HSE06-D3(BJ)//r2SCAN+rVV10 gives the reaction O-TaCl4* + AlHMe2 → O-TaHCl3* + AlMe2Cl (ligand swap with a co-reactant; following O-H* + TaCl5 → O-TaCl4* + HCl; the grafted Ta is bonded to one O and one OH of the surface) on OH-terminated α-cristobalite SiO2(101), 4.9 single SiOH/nm² (1.63 nm² slab cell) (remark: not checked against measurements; the saddle may be that of another motion) an Ea, largest rise from a local minimum to a saddle point of 0.52 eV, a saddle-point energy relative to the separated reactants of -0.92 eV, a reverse activation barrier measured from the adsorbed final state of 0.83 eV and an overall kinetic barrier for reaction and desorption (largest cumulative climb between any state and a later one) of 1.32 eV.